crystal  symmetry  system  theory  remark  result
amorphous SiO2 with Si-bound CH3 groups at an areal density of 4.1 nm⁻²  -  reaction HfCl4 → HfCl3* + Cl*, 1.45 nm² cell  rev-vdW-DF2//r2SCAN+rVV10  not checked against measurements; may include the release of crowding strain; one patch of a glass that a learned potential made; the slab may have a lower form  reaction energy (from the separated reactants to the adsorbed products) -1.31 eV
diamond cubic Si  Fd-3m, no. 227  C–C defect pair (C_i–C_i), charge -1, spin 1/2, about Cs symmetry, nucleus: Si with 1 C at 1.79 Å and 3 Si at 2.33 to 2.38 Å, 1.79 Å from the atom with the most spin  DFT-HSE06  the isotropic part lacks core polarization  principal ²⁹Si hyperfine value (smallest in size) 31.4 MHz; principal ²⁹Si hyperfine value (middle in size) 31.9 MHz; principal ²⁹Si hyperfine value (largest in size) 33.9 MHz
Ru(CH3)F4(ads) on Ru(0001)  -  -  rev-vdW-DF2  some starts fell apart, so it may be short-lived  longest Ru-F bond length within the adsorbate 2.27 Å
baddeleyite-type HfO2  -  C replacing O, on the O site with 3 Hf neighbours at a mean 2.08 Å, net spin 0 μB at charge +4 and 1 μB at charge +3, in a metastable form at charge +4  HISS  it has rearranged away from the named sites; this method missed its lab check  transition level above valence band (+4/+3) 2.84 eV; transition level below conduction band (+4/+3) 3.74 eV
monoclinic ZrO2 (P21/c) alloyed with La and Ta at 6.25% and 6.25% of the metal sites, respectively  -  stress-free, one quasi-random Zr28La2Ta2O64 cell  r2SCAN+rVV10  -  mean static permittivity (at fixed strain) 21.3; lowest principal static permittivity (at fixed strain) 17.0; middle principal static permittivity (at fixed strain) 22.6; highest principal static permittivity (at fixed strain) 24.2
bare In0.5Ga0.5P(110)  -  reaction AsH3(g) → AsH2* + H* (dissociative adsorption; AsH2 goes to the Ga atom and H to the P atom) at two bonded surface atoms (bare Ga and bare P), 1.36 nm² cell  ωB97M-V//r2SCAN+rVV10  r2SCAN+rVV10 missed its lab check on barriers; one random arrangement of the alloy  activation barrier (from the adsorbed state) 1.37 eV; transition-state energy (relative to the separated reactants) 0.72 eV; reverse barrier 1.70 eV
β-Si3N4  P63/m, no. 176  Re replacing Si, net spin 0 μB at charge -1 and 1 μB at charge -2, in a metastable form at charge -2  DD-r2SCAN  one charge is never the lowest (negative U)  transition level above valence band (-1/-2) 5.56 eV; transition level below conduction band (-1/-2) 1.39 eV
monoclinic ZrO2  P21/c, no. 14  Al–F defect pair (Al_Zr–F_i), charge -2, on the O site with 3 Zr at 2.05 to 2.16 Å  DFT-r2SCAN  such values missed their lab check, which had only other elements  initial-state Zr 3d binding-energy shift from the perfect crystal (one atom 2.0 Å from the defect's centre) -0.16 eV; initial-state Zr 3d binding-energy shift from the perfect crystal (one atom 2.1 Å from the defect's centre) -0.26 eV; initial-state Zr 3d binding-energy shift from the perfect crystal (one atom 3.4 Å from the defect's centre) -0.05 eV; initial-state Zr 3d binding-energy shift from the perfect crystal (one atom 3.9 Å from the defect's centre) -0.27 eV